We ran GGA-PBEsol on scandium nitride (space group P6₃mc) (cell parameters taken from InN) and found that its elastic stiffness coefficient c33 is 128.4 GPa, its elastic stiffness coefficient c44 is 58.21 GPa, its VRH Poisson's ratio is 0.280, its longitudinal wave velocity of the polycrystalline aggregate is 7.332 km s⁻¹, its isotropic aggregate VS is 4.053 km s⁻¹ and its Debye temperature from elastic wave velocities is 539.2 K. When unstrained ScN (Fm-3m) is measured, the Debye temperature is 721 K.